DFT results

Cs2CdSe2O6 (R-3m, rhombohedral), (10-10)-plane biaxial strain: +1.5%, cell clamped out of plane by DFT (LDA) => E(ε) − E(0) 2.321 meV/atom, direction-averaged in-plane stress σip (positive for tension) 1.634 GPa